Simulation summary

According to HSE06 hybrid DFT, ordered Ga$_{0.75}$Al$_{0.25}$N (Pmm2, no. 25) has a net moment of 0.0 μB per atom.